{"formula": "monoclinic lutetium pyrosilicate", "sg": "C2/m", "case": "P = 8 GPa", "xc": "DFT-PBEsol", "lowest q = 0 optical phonon frequency ν_opt (minus sign if imaginary) [cm-1]": 86.82, "mean high-frequency relative permittivity": 3.364, "direction-averaged n(0)": 1.834, "experiment": "Lu2Si2O7 (C2/m): refractive index = 1.74 (Ce-doped)"}